First-principles data

Within r2SCAN, C5H4INO in Pna21 is found to have an electronic band gap at the r2SCAN level without SOC of 3.51 eV.
Within r2SCAN, Ca$_3$CdF$_8$ in Pm$\bar{3}$m, No. 221 is found to have an electronic band gap at the r2SCAN level without SOC of 5.89 eV.
CsTlHg$_2$Se$_4$ in I222, No. 23 was studied in r2SCAN, where its electronic band gap at the r2SCAN level without SOC equals 1.53 eV.
Cs$_3$Rb$_2$KAs$_2$ in P3m1, No. 156 was studied in r2SCAN, where its electronic band gap at the r2SCAN level without SOC equals 0.26 eV.
Within r2SCAN, Zn(BH$_4$)$_2$ in I4$_1$22, No. 98 is found to have an electronic band gap at the r2SCAN level without SOC of 5.23 eV.
Within r2SCAN, C$_{11}$H$_8$ClN$_5$O$_7$ in P$\bar{1}$, No. 2 is found to have an electronic band gap at the r2SCAN level without SOC of 1.68 eV.
Within r2SCAN, CsLiPbBr$_4$ in P2$_1$/m, No. 11 is found to have an electronic band gap at the r2SCAN level without SOC of 3.89 eV.
Within r2SCAN, CuAlP$_2$S$_6$ in R3, No. 146 is found to have an electronic band gap at the r2SCAN level without SOC of 2.52 eV.
Within r2SCAN, SrYBS4 in P21/m is found to have an electronic band gap at the r2SCAN level without SOC of 2.10 eV.
Within r2SCAN, Cs2ThBr6 in Fm-3m is found to have an electronic band gap at the r2SCAN level without SOC of 4.47 eV.
Within r2SCAN, BaSrAuI in R3m, No. 160 is found to have an electronic band gap at the r2SCAN level without SOC of 0.11 eV.
Within r2SCAN, NaCaB5O9 in P21/c is found to have an electronic band gap at the r2SCAN level without SOC of 6.08 eV.
Rb$_3$BaZn$_2$F$_9$ in P$\bar{3}$m1, No. 164 was studied in r2SCAN, where its electronic band gap at the r2SCAN level without SOC equals 5.14 eV.
LiCuCO$_3$ in Ibca, No. 73 was studied in r2SCAN, where its electronic band gap at the r2SCAN level without SOC equals 2.90 eV.
Within r2SCAN, Y$_2$HfO$_5$ in Pnma, No. 62 is found to have an electronic band gap at the r2SCAN level without SOC of 4.29 eV.
Pb3V2O8 in R-3m was studied in r2SCAN, where its electronic band gap at the r2SCAN level without SOC equals 3.35 eV.